Calculated properties

Formula & Space group & System & Theory & Remark & Result \\
\hline
gaseous MoO2(NH2)2⁺ & - & doublet, cation of: diamidodioxomolybdenum & ωB97X-D3(BJ) & - & vibrational zero-point energy 1.555 eV \\
Ni-Al compound Ni$_{2}$Al$_{3}$ & P$\bar{3}$m1, #164 & diffusion of interstitial oxygen, in the (001) plane, along the fastest direction, H$_{2}$O and H$_{2}$ at 1 bar each, hypothetical dilute solid solution with no compound phases & PBEsol + harmonic transition-state theory on rescaled r2SCAN geometries and vibrations & not checked against measurements; a lower path may have been missed; reaching this path from the most stable site may cost more; beyond the dilute limit, so only a formal value & log₁₀ of the permeability Φ (atoms m⁻¹ s⁻¹) at 100 °C 9.3; log₁₀ of the permeability Φ (atoms m⁻¹ s⁻¹) at 400 °C 14.0; log₁₀ of the permeability Φ (atoms m⁻¹ s⁻¹) at 800 °C 16.4 \\
Si$_{2}$H$_{6}$ on the (111) surface of molybdenum & - & - & rev-vdW-DF2 & some starts fell apart, so it may be short-lived & change in zero-point energy upon adsorption -0.06 eV; adsorbate net charge from Bader charge analysis -0.80 e; work-function difference between the surface with and without the adsorbate, one adsorbate per 1.2 nm² 0.07 eV; wavenumber of the stiffest harmonic adsorbate mode 2102 cm^-1 \\
N_O defect in a-In-Ga-Zn-O with a cation ratio of In:Ga:Zn = 1:3:2 & - & O site, bond lengths before defect formation: 1.84 Å to Ga, 1.89 Å to Zn, 2.16 Å to In, ε$_{F}$ at CBM, vs. ½N$_{2}$ and ½O$_{2}$ & HISS & a learned potential made the glass; not checked against measurements, and a related check on crystals missed; a single hole may be bound too weakly; one site in one model; may include the glass's own relaxation & formation energy in charge state 0 4.52 eV \\
reactant complex for gas-phase abstraction from RhH(CO)$_{4}$ by CH$_{3}$ to give Rh(CO)$_{4}$ and CH$_{4}$ & - & doublet state & ωB97X-D3(BJ) & - & scissile Rh–H bond distance 1.58 angstrom; Mayer bond order (MBO) of the Rh–H bond cleaved during the reaction 0.77; C–H distance (bond formed in the reaction) 2.72 angstrom; Mayer bond index of the C-H bond that the reaction creates 0.00 \\
the reaction AlH(CH3)2F* + TiF3* → Al(CH3)2F* + TiHF3* on Al-terminated γ-TiAl(110) & - & - & harmonic transition-state theory on r2SCAN+rVV10//rev-vdW-DF2 & the same calculation in rev-vdW-DF2 missed its lab check on barriers; the slab's lower magnetic state isn't used & log10 of the reverse rate coefficient in s⁻¹ per surface site at 300 °C, for unit coverages of the reacting species 7.4 \\
initially bare bixbyite In2O3(111), after adsorbing 6.8 HCl per nm² & - & removal of one surface atom as InCl3(g), 1.78 nm² cell & RPBE//r2SCAN+rVV10 & not checked against measurements; a rebuilt layer, which a real surface needn't reach; an upper bound & removal energy at the easiest site found, with any ligands taken from the surface 0.43 eV \\
InGaZnO$_{4}$ with an amorphous structure & - & Ga atom (bonded to 4 O; 3.79 Å from the defect) at an O vacancy holding two H (charge 0; as two H on metals; the missing O was bonded to 1 In, 1 Ga and 1 Zn; nearest metals Ga at 1.9 Å, Zn at 2.3 Å, In at 2.5 Å, Ga at 2.8 Å and Ga at 3.1 Å) & r²SCAN & such values missed their lab check; a learned potential made the glass; includes a lasting rearrangement of the glass & ⁷¹Ga C_Q 30.8 MHz; quadrupolar asymmetry parameter η$_{Q}$ 0.28 \\
CH$_{2}$NC(CH$_{3}$)NCH$_{2}$_ad → CH$_{2}$NC(CH$_{3}$)NCH_ad + H_ad on δ-Ni$_{2}$Si (100) (Ni-terminated, axes b < a < c) & - & - & r2SCAN+rVV10//rev-vdW-DF2 & not checked against measurements & reaction energy for separately adsorbed reactants and products 0.49 eV \\
SiCl4 adsorbed on Co/Si-terminated CoSi2(110) & - & - & r2SCAN+rVV10//rev-vdW-DF2 & the same calculation in rev-vdW-DF2 missed its lab check on binding energies & ΔG of adsorption at 200 °C and a pressure of 10 Pa, harmonic adsorbate model 0.66 eV; ΔG of adsorption at 300 °C and a pressure of 10 Pa, harmonic adsorbate model 0.89 eV; ΔG of adsorption at 400 °C and a pressure of 10 Pa, harmonic adsorbate model 1.12 eV \\
bare Rh(111) surface & - & surface Rh atom (bonded to H and 9 Rh, and to Se of the adsorbate; 0.1 Å above the adsorbate-free surface's top heavy atom; one of 2 alike) beside reacted H2Se (split into Se (on Rh) and 2 × H (on Rh)), surface coverage 1.01 nm⁻² & r2SCAN+rVV10 & other products may be lower & Rh–H bond length 1.82 angstrom; Rh-Rh bond length (min) 2.70 angstrom; largest bond length d(Rh–Rh) 2.75 angstrom; substrate–adsorbate bond distance d(Rh–Se) 2.39 angstrom \\
amorphous multicomponent oxide with In, Ga and Zn cations in a mole ratio of 4:2:3 & - & O atom (bonded to 2 In and 1 Zn; 3.38 Å from the defect) at an O vacancy holding one H (charge -1; as H on metal; the missing O was bonded to 3 In; nearest metals In at 1.4 Å, In at 2.1 Å, In at 2.3 Å, Zn at 2.9 Å and Zn at 3.3 Å) & r²SCAN & such values missed their lab check; a learned potential made the glass; it may ionize in a larger cell; metals trap two of the electrons, and in HSE06 such forms are almost never as stable as charge +1 & electric quadrupole coupling constant C_Q of the O-17 nucleus 4.83 MHz; quadrupolar asymmetry parameter η$_{Q}$ 0.61 \\